rVV10 gives TiTa2VS8 in P2/m, no. 10 (with the lattice vectors of HfTa2VS8) a density of states within about 0.4 eV of the Fermi level of 0.550 states/eV per atom, a spin polarisation near the Fermi level of 28.79 % and a largest spin moment on one atom of 1.454 μB.
HSE06 gives Ru6Sn5P in Immm, no. 71 a density of states within about 0.4 eV of the Fermi level of 0.360 states/eV per atom.
WC gives Mo3Co4Ni5 in P4/mmm, no. 123 (under uniaxial strain of -2.25% in the [110] direction) a density of states within about 0.4 eV of the Fermi level of 1.273 states/eV per atom.
HSE06 predicts that Sr2Mg2ZnHg3Si4 in Cm, no. 8 has a density of states within about 0.4 eV of the Fermi level of 0.120 states/eV per atom.
PBEsol gives TiCo6Ge6 in P6/mmm (-1% uniaxial strain along [11-20]) a density of states within about 0.4 eV of the Fermi level of 0.791 states/eV per atom, an energy relative to the unstrained cell of 1.172 meV/atom and a uniaxial stress, positive in tension of -2.835 GPa.
optB88-vdW gives NbW2Al in I4_1/amd, no. 141 a density of states within about 0.4 eV of the Fermi level of 0.855 states/eV per atom.
PBEsol predicts that La4GeAsSe2 in P2/m, no. 10 has a density of states within about 0.4 eV of the Fermi level of 0.330 states/eV per atom.
PBEsol gives Ti3C2Si MAX phase (P = 3 GPa) a density of states within about 0.4 eV of the Fermi level of 0.299 states/eV per atom.
PBEsol predicts that LiAgCu4Ga2S8 in Amm2 (-1% biaxial strain in the (010) plane) has a density of states within about 0.4 eV of the Fermi level of 0.613 states/eV per atom, an energy relative to the unstrained cell of 1.104 meV/atom and a mean in-plane stress, positive in tension of -0.965 GPa.
BEEF-vdW predicts that Y2Au2ZnHg2 in P1, no. 1 (remark: doubtful: a label or description may not fit the structure that was computed) has a density of states within about 0.4 eV of the Fermi level of 0.524 states/eV per atom.
PBEsol gives TiAlO3 in Pnma (+1.5% uniaxial strain along [010]) a density of states within about 0.4 eV of the Fermi level of 0.426 states/eV per atom, a spin polarisation near the Fermi level of 97.31 %, a largest spin moment on one atom of 0.903 μB, an energy relative to the unstrained cell of 0.871 meV/atom and a uniaxial stress, positive in tension of 2.301 GPa.
PBEsol gives ScAgIn2 in P4/mmm, no. 123 (P4/mmm-ordered, unlike-pair fraction 67%) a density of states within about 0.4 eV of the Fermi level of 0.545 states/eV per atom.
r2SCAN+rVV10 gives Cu4Co3IrTe8 in R-3m a density of states within about 0.4 eV of the Fermi level of 0.320 states/eV per atom.
LDA gives Ni12AlP3 in P4/mmm a density of states within about 0.4 eV of the Fermi level of 0.757 states/eV per atom.
rVV10 predicts that NbS2 in Pa-3 has a density of states within about 0.4 eV of the Fermi level of 1.050 states/eV per atom, a shear modulus (Hill average) of 33.94 GPa, a Young's modulus (Hill average) of 92.80 GPa, an energy relative to the P63/mmc structure of 350.9 meV/atom, a Poisson's ratio (Hill average) of 0.367 and a longitudinal speed of sound in a polycrystal of 5.999 km/s.
rev-vdW-DF2 gives V2Mo2SeTe7 in P3m1, no. 156 a density of states within about 0.4 eV of the Fermi level of 0.393 states/eV per atom, a spin polarisation near the Fermi level of -8.99 % and a largest spin moment on one atom of 0.843 μB.
HSE06 gives Zr3Co8In in P3m1 (spins ferromagnetic) a density of states within about 0.4 eV of the Fermi level of 0.387 states/eV per atom, a spin polarisation near the Fermi level of 1.50 % and a largest spin moment on one atom of 2.012 μB.
PBEsol predicts that MnLi4Au in Cmmm, no. 65 (remark: not the ground state) has a density of states within about 0.4 eV of the Fermi level of 0.614 states/eV per atom, a highest zone-centre vibration of the computed cell of 418.3 cm⁻¹ and a largest spin moment on one atom of 3.938 μB.
r2SCAN predicts that MnCo4Te6 in R-3, no. 148 (-3% biaxial strain parallel to (0001)) (remark: not the ground state) has a density of states within about 0.4 eV of the Fermi level of 0.396 states/eV per atom, a spin polarisation near the Fermi level of 47.69 % and a largest spin moment on one atom of 4.076 μB.
LDA gives MnFePtCo in Imm2 (-2.4% uniaxial strain along [100]) a density of states within about 0.4 eV of the Fermi level of 1.444 states/eV per atom and a largest spin moment on one atom of 2.095 μB.
HSE06 predicts that W2V2STe7 in P3m1 (+1% biaxial strain in the (0001) plane) has a density of states within about 0.4 eV of the Fermi level of 0.101 states/eV per atom, a spin polarisation near the Fermi level of 18.14 % and a largest spin moment on one atom of 1.476 μB.
HSE06 gives Au4In3Sn3Sb2 in R3m, no. 160 (-0.5% biaxial strain parallel to (0001)) a density of states within about 0.4 eV of the Fermi level of 0.375 states/eV per atom.
HSE06 gives Ta6CP5 in Amm2, no. 38 a density of states within about 0.4 eV of the Fermi level of 0.189 states/eV per atom.
vdW-DF-cx gives WV2MoSe8 in Cm a density of states within about 0.4 eV of the Fermi level of 0.415 states/eV per atom.
r2SCAN+rVV10 gives CrMn3Te8 in R-3m, no. 166 a density of states within about 0.4 eV of the Fermi level of 0.365 states/eV per atom, a spin polarisation near the Fermi level of 51.47 % and a largest spin moment on one atom of 3.583 μB.
r2SCAN-L gives Pt10CdIn in Cmmm, no. 65 (+1.6% biaxial strain parallel to (001)) a density of states within about 0.4 eV of the Fermi level of 0.856 states/eV per atom.
MS1 predicts that Ti6TeS in Pm has a density of states within about 0.4 eV of the Fermi level of 0.803 states/eV per atom.
HSE06 gives Ni5PdIn9 in P31m, no. 157 a density of states within about 0.4 eV of the Fermi level of 0.258 states/eV per atom.
LDA gives HfSn3S4Te4 in C2, no. 5 a density of states within about 0.4 eV of the Fermi level of 0.373 states/eV per atom.
PBEsol gives Fe2Co9Cu in P4/mmm, no. 123 (remark: doubtful) a density of states within about 0.4 eV of the Fermi level of 1.092 states/eV per atom.
HISS gives Mn3Fe2Co3 in Pmm2, no. 25 a density of states within about 0.4 eV of the Fermi level of 0.238 states/eV per atom, a spin polarisation near the Fermi level of 12.86 % and a largest spin moment on one atom of 3.900 μB.
r2SCAN predicts that Pt3CuNiAl3 in I4mm (-2% biaxial strain in the (100) plane) has a density of states within about 0.4 eV of the Fermi level of 0.412 states/eV per atom, an energy relative to the unstrained cell of 8.826 meV/atom and a mean in-plane stress, positive in tension of -5.100 GPa.